Computed values

With harmonic transition-state theory on RPBE//rev-vdW-DF2, we obtain for the Cl-transfer step from adsorbed BHCl$_2$ to the Mo(321) surface, BHCl$_2$* → BHCl* + Cl* a log10 of the forward rate constant in s⁻¹ at 200 °C of 12.3, a log10 of the forward rate constant in s⁻¹ at 300 °C of 12.5, a log10 of the forward rate constant in s⁻¹ at 400 °C of 12.5, a log10 of the reverse rate coefficient in s⁻¹ per surface site at 300 °C, for unit coverages of the reacting species of -0.7 and a log10 of the reactive sticking coefficient at 300 °C of 0.0. Calculations on cyclo[CCCH$_2$CH$_2$CHCHCH$_2$CH$_2$]* + O* → cyclo[CCCH$_2$CH$_2$CHCHCH$_2$CH]* + OH* on Ru(0001) with harmonic transition-state theory on rev-vdW-DF2 (remark: this method missed its lab check on barriers) yield a base-10 logarithm of the per-site forward rate constant in s⁻¹ at 200 °C and unit coverages of -0.6, a base-10 logarithm of the per-site forward rate constant in s⁻¹ at 300 °C and unit coverages of 1.7, a base-10 logarithm of the per-site forward rate constant in s⁻¹ at 400 °C and unit coverages of 3.4 and a log10 of the reverse rate coefficient in s⁻¹ per surface site at 300 °C, for unit coverages of the reacting species of 4.5. Calculations on the reaction Mo(cyclo[CCHCHCHCH])(Cp)* → Mo(Cp)* + cyclo[CCHCHCHCH]* on Si-terminated tetragonal MoSi2(112) with harmonic transition-state theory on optB88-vdW//rev-vdW-DF2 (remark: the same calculation in rev-vdW-DF2 missed its lab check on barriers) yield a log10 of the forward rate constant in s⁻¹ at 200 °C of 9.2, a log10 of the forward rate constant in s⁻¹ at 300 °C of 10.1, a log10 of the forward rate constant in s⁻¹ at 400 °C of 10.6 and a log10 of the reverse rate coefficient in s⁻¹ per surface site at 300 °C, for unit coverages of the reacting species of 1.2. With harmonic transition-state theory on RPBE//rev-vdW-DF2, we obtain for the Cl-transfer step from adsorbed BCl$_2$ to the Ni(111) surface, BCl$_2$* → BCl* + Cl* a log10 of the forward rate constant in s⁻¹ at 200 °C of 11.2, a log10 of the forward rate constant in s⁻¹ at 300 °C of 11.4, a log10 of the forward rate constant in s⁻¹ at 400 °C of 11.5 and a log10 of the reverse rate coefficient in s⁻¹ per surface site at 300 °C, for unit coverages of the reacting species of 3.9.